We ran DFT (PBEsol) on a thin (001)-oriented layer of InAs (thickness ~14 Å, N replacing the outermost As atoms) and found that its DOS near E_F (about ±0.2 eV) is 0.683 states/eV per atom.

We ran DFT (r2SCAN) on a (112̄0) slab of ordered InP₀.₅As₀.₅ (space group R3̄m) (3.9 Å thick film) and found that its average nearest-neighbor distance is 2.543 angstrom, its slab thickness between the outermost nuclei is 2.458 angstrom and its shortest interatomic contact is 2.521 angstrom.

When BaAg₂SnS₄ (space group I222) is calculated with r2SCAN+rVV10, the computed min. direct gap is 1.263 eV.

When the (110) surface of TiRuTe (space group F-43m) (10.7 Å film) is calculated with DFT (r2SCAN), the average nearest-neighbor distance is 2.545 angstrom, the slab thickness between the outermost nuclei is 9.141 angstrom and the shortest interatomic contact is 2.369 angstrom.

We ran revPBE on a (001) slab of monoclinic NiWO₄ (5.0 Å thick film) and found that its ionization energy is 6.17 eV.

When the (001) surface of rock-salt LiCl (space group Fm-3m) (7.6 Å film) is calculated with DFT (PBEsol), the average nearest-neighbor distance is 2.490 angstrom and the slab thickness between the outermost nuclei is 5.180 angstrom.

We ran AM05 on a (110) slab of YSc₂N₃ (space group I4/mmm) (4.6 Å thick film) and found that its surface energy is 1.12 J/m2.

We ran PBEsol+D3(BJ) on an atomically thin sheet of BiSbTe₃ (space group R3m) (2-layer stack) and found that its energy of cleavage is 0.80 J/m2.

We ran DFT (PBEsol) on a (112̄0) slab of ScAuSi (space group P6̄m2) (6.3 Å thick film) and found that its E_vac − E_F is 4.41 eV.

We ran DFT (PBE) on TiSnO₄ (space group I4̄m2) and found that its arithmetic mean of the Voigt and Reuss shear moduli is 45.57 GPa, its aggregate Young's modulus Y (VRH) is 125.2 GPa, its mixing enthalpy with respect to I41/amd SnO₂ and I41/amd TiO₂ is 36.51 meV per atom, its polycrystalline Poisson's ratio ν (Hill average) is 0.373, its longitudinal wave speed c_L in a polycrystal is 6.784 km s⁻¹ and its isotropic aggregate V_S is 3.051 km s⁻¹.

We ran PW91 on the (100) surface of AlNO4 (space group P21) (11.6 Å film) and found that its computed band gap is 1.99 eV.

We ran DFT (PBEsol) on a (110) slab of IrO₂ (space group Pa3̄) (6.9 Å thick film) and found that its surface energy is 2.20 J/m2.

When a (001) slab of SeS (space group P4/mmm) (11.0 Å thick film) is calculated with vdW-DF2 (remark: doubtful: it includes the strain energy of another functional's geometry), the surface energy is 0.24 J/m2.

We ran mBJ on TiSnSi₈C₁₀ (space group Pm) and found that its electron effective mass m* is 0.57 m₀.

We ran RPBE on a (110) slab of B19 TiAu (3.6 Å thick film) and found that its E_vac − E_F is 3.73 eV.

We ran DFT (PBE) on a (001) slab of ferrite (Fe) (9.9 Å thick film) and found that its maximum spin magnetic moment on a single atom is 2.917 μ_B.

When ordered Sc₀.₆₂₅In₀.₃₇₅N (space group Cmm2) is calculated with DFT (PBE), the computed band gap is 1.42 eV.

We ran DFT (PBE) on a (010) slab of MgCdZn₂O₄ (space group Amm2) (8.0 Å thick film) and found that its average nearest-neighbor distance is 1.854 angstrom, its slab thickness between the outermost nuclei is 8.121 angstrom and its shortest interatomic contact is 1.763 angstrom.

When Ca₆SiGeN₂ (space group Fm3̄m) is calculated with DFT (r2SCAN), the V/N is 21.9 Å³ per atom.

When a (112̄0) slab of ordered W₀.₅Mo₀.₅N (space group P6₃/mmc) (4.2 Å thick film) is calculated with DFT (LDA), the average nearest-neighbor distance is 2.061 angstrom, the slab thickness between the outermost nuclei is 2.683 angstrom and the shortest interatomic contact is 2.042 angstrom.

We ran PET-OMat-S (machine-learned potential) on BaTaS3 (space group P63/mmc) and found that its heat of formation is -1.51 eV/atom.

When nitrogen incorporated on the sulfur sublattice (N_S) (next to 3 Sn) in ZrSnS₂Se₂ (space group P3m1) (1 out of 8) is calculated with PBE+D3(BJ) (remark: doubtful: the moment doesn't fit the electron count, so bands are partly filled on this k-mesh), the computed largest gap near E_F is 0.280 eV and the computed ε(lowest unoccupied) − ε(highest occupied) is 0.000 eV.

We ran DFT (PBE) on a (112̄0) slab of InAl₂P₂As (space group P3m1) (4.0 Å thick film) and found that its ionization energy is 5.89 eV.

When YSc2AlO6 (space group R3) is calculated with r2SCAN+rVV10, the bulk modulus B is 191 GPa.

We ran DFT (PBEsol) on palladium incorporated on the iridium sublattice (Pd_Ir) (next to 8 Ir and 4 Li) in LiIr₃ (space group Imm2) (6.67% Pd doping) and found that its DOS near E_F (about ±0.4 eV) is 0.660 states/eV per atom.

When platinum incorporated on the ruthenium sublattice (Pt_Ru) (site 2 of 4) in Ta₂NbRu₉ (space group Cmmm) (5.56% Pt doping) is calculated with DFT (r2SCAN), the unit-cell parameter a is 5.487 angstrom, the b is 16.46 angstrom, the c-axis lattice parameter is 3.881 angstrom, the doped-site bond distance d_avg, averaged over the 12 nearest neighbours is 2.764 angstrom and the change in average atomic volume is 0.327 %.

We ran PBE+D3(BJ) on chlorine incorporated on the sulfur sublattice (Cl_S) (next to 3 Mo) in TaMoS₂Se₂ (space group P3m1) (1-in-8 doping, with -1.5% equibiaxial strain parallel to (0001)) and found that its DOS near E_F (about ±0.4 eV) is 0.434 states/eV per atom.

We ran DFT (r2SCAN) on a (101̄0) slab of Ti₃Ta₃Ru₄Cu₂ (space group P3̄m1) (7.6 Å thick film) (remark: doubtful: it includes the strain energy of another functional's geometry) and found that its surface energy is 2.56 J/m2.

When SnSi₅C₆ (space group Cm) is calculated with DFT (PBE), the electron effective mass m* is 0.28 m₀.

We ran r2SCAN+D4 on Si substituting for Ga in Th2Ga (space group I4/mcm) (1 in 8) and found that its ΔE_sub is -0.40 eV.

When a (010) slab of ordered Ge₀.₅Si₀.₅O₂ (space group P2₁/c) (6.6 Å thick film) is calculated with DFT (r2SCAN), the electron affinity χ is 5.08 eV.

We ran PET-OMAD-S (machine-learned potential) on a (101̄0) slab of δ′-NbN (5.2 Å thick film) and found that its surface energy is 1.85 J/m2.